{"compound": "the aqueous equilibrium [Ti(H3SiO4)(OH)3(H2O)2] ⇌ [TiO(H3SiO4)(OH)2]⁻ + 2 H2O + H⁺", "system": "ligand, in any protonation state: silicate", "method": "ωB97M-V/SMD//B3LYP-D4 with no outer waters and a literature proton hydration energy", "remark": "this method missed its lab check; the method's mean absolute error on like measurements is 4.1 log units", "pKa (25 °C)": 2.4, "standard Gibbs free energy of reaction at 25 °C [kJ mol⁻¹]": 13.9}
{"compound": "dissociation of [Ru(H₂O)₆]³⁺ into [Ru(OH)(H₂O)₅]²⁺ and H⁺ in water", "method": "PBE0-D3(BJ)/SMD//B3LYP-D4 with 12 explicit outer waters", "remark": "the same calculation in ωB97M-V/SMD missed its lab check; the method's mean absolute error on like measurements is 2.2 log units", "pKa (25 °C)": -1.1}
{"compound": "the aqueous equilibrium C4H4O5²⁻ ⇌ C4H3O5³⁻ + H⁺", "system": "ligand, in any protonation state: L-malate", "method": "r2SCAN-D4/SMD//B3LYP-D4 with 12 explicit outer waters", "remark": "the method's mean absolute error on like measurements is 2.0 log units", "pKa (25 °C)": 12.3}
{"compound": "acid dissociation [MoO₂(OH)₂(H₂O)] ⇌ [MoO₃(OH)]⁻ + H₂O + H⁺ in aqueous solution", "method": "LC-ωPBE-D3(BJ)/SMD//B3LYP-D4 with no outer waters and a literature proton hydration energy", "remark": "the same calculation in ωB97M-V/SMD missed its lab check; the method's mean absolute error on like measurements is 4.1 log units", "pKa (25 °C)": -0.4}
{"compound": "dissociation of [Ni(C₆H₅O₂)(H₂O)₄]⁺ into [Ni(C₆H₄O₂)(H₂O)₄] and H⁺ in aqueous solution", "system": "ligand, in any protonation state: catecholate", "method": "r2SCAN-D4/SMD//B3LYP-D4 with 12 explicit outer waters", "remark": "the same calculation in ωB97M-V/SMD missed its lab check; the method's mean absolute error on like measurements is 2.6 log units", "pKa (25 °C)": 0.9}
{"compound": "acid ionization [SeO₂(OH)₂](aq) ⇌ H⁺(aq) + [SeO₃(OH)]⁻(aq)", "method": "r2SCAN-D4/SMD//B3LYP-D4 with no outer waters and a literature proton hydration energy", "remark": "the same calculation in ωB97M-V/SMD missed its lab check; the method's mean absolute error on like measurements is 4.0 log units", "pKa (25 °C)": -5.3}
{"compound": "solution-phase equilibrium [Ag(C₂H₃N₃)(H₂O)₂]⁺ ⇄ [Ag(C₂H₂N₃)(H₂O)] + H⁺ + H₂O (solvent: water)", "system": "ligand, in any protonation state: 1,2,4-triazole", "method": "ωB97M-V/SMD//B3LYP-D4 with 12 explicit outer waters", "remark": "this method missed its lab check; the method's mean absolute error on like measurements is 1.6 log units", "pKa (25 °C)": 5.4, "standard Gibbs free energy of reaction at 25 °C [kJ mol⁻¹]": 31.0}
{"compound": "the aqueous equilibrium [Hf(H3SiO4)(OH)3(H2O)2] ⇌ [Hf(H3SiO4)(OH)4(H2O)]⁻ + H⁺", "system": "ligand, in any protonation state: silicate", "method": "r2SCAN-D4/SMD//B3LYP-D4 with 12 explicit outer waters", "remark": "the same calculation in ωB97M-V/SMD missed its lab check; the method's mean absolute error on like measurements is 2.6 log units", "pKa (25 °C)": 4.0}
{"compound": "the aqueous equilibrium [In(C2H8N2)(H2O)4]³⁺ ⇌ [In(C2H8N2)(OH)(H2O)3]²⁺ + H⁺", "system": "ligand, in any protonation state: ethylenediamine", "method": "ωB97M-V/SMD//B3LYP-D4 with 12 explicit outer waters plus a DLPNO-CCSD(T) correction found without them", "remark": "the same calculation in ωB97M-V/SMD missed its lab check; the method's mean absolute error on like measurements is 1.9 log units", "pKa (25 °C)": 4.0}
{"compound": "acid ionization [SnF₂(H₂O)](aq) ⇌ H⁺(aq) + [SnF₂(OH)]⁻(aq)", "method": "ωB97M-V/SMD//B3LYP-D4 with 12 explicit outer waters", "remark": "this method missed its lab check; the method's mean absolute error on like measurements is 1.6 log units", "pKa (25 °C)": 5.6, "standard Gibbs free energy of reaction at 25 °C [kJ mol⁻¹]": 32.1}
{"compound": "deprotonation of [W(OH)₂(H₂O)₄]²⁺ in water to give [W(OH)₃(H₂O)₃]⁺ and H⁺", "method": "ωB97M-V/C-PCM//B3LYP-D4 with no outer waters and a literature proton hydration energy", "remark": "the same calculation in ωB97M-V/SMD missed its lab check", "pKa (25 °C)": -10.4}
{"compound": "aqueous speciation reaction [Ge(C₄H₄O₆)(OH)₂(H₂O)] + H₂O = [Ge(C₄H₄O₆)(OH)₃(H₂O)]^- + H^+", "system": "ligand, in any protonation state: L-tartrate", "method": "ωB97M-V/SMD//B3LYP-D4 with 12 explicit outer waters", "remark": "this method missed its lab check; the method's mean absolute error on like measurements is 1.6 log units", "pKa (25 °C)": 0.5, "standard Gibbs free energy of reaction at 25 °C [kJ mol⁻¹]": 2.7}